Simulation summary

FSeY in P4/nmm
functional: SevenNet-l3i5 (machine-learned potential)
remark: without LO-TO splitting
highest zone-center phonon: 266 cm⁻¹

AgCdCuS3SeSn in P1, +3% (010) biaxial strain, out-of-plane dimension fixed
functional: GGA-PBEsol
remark: without LO-TO splitting
highest zone-center phonon: 283 cm⁻¹

zirconium vanadium carbide ZrV2C2 in Immm, in the TiV2C2 lattice
functional: GGA-PBEsol
remark: without LO-TO splitting
highest zone-center phonon: 755 cm⁻¹

hafnium titanium carbide Hf3TiC4 in Pm-3m
functional: HSE06
remark: without LO-TO splitting
highest zone-center phonon: 626 cm⁻¹

scandium nitride Sc2N in P63mc, under biaxial strain of +3.6% in the (11-20) plane
functional: PET-MAD-S 1.6 (machine-learned potential)
remark: without LO-TO splitting
highest zone-center phonon: 441 cm⁻¹

Sb3Sc4Se in Cmmm
functional: MACE-MPA-0 (machine-learned potential)
remark: without LO-TO splitting
highest zone-center phonon: 221 cm⁻¹

R-phase BiFeO3, under biaxial strain of -2% in the (0001) plane
functional: MACE-MPA-0 (machine-learned potential)
remark: without LO-TO splitting
highest zone-center phonon: 515 cm⁻¹
experiment: unstrained BiFeO3 (R3c): highest zone-centre phonon 598.84 cm⁻¹ (E mode, highest Raman-active mode)

molybdenum bromide MoBr6 in P-31m, under 3 GPa pressure
functional: r²SCAN+D3(BJ)
remark: without LO-TO splitting
highest zone-center phonon: 247 cm⁻¹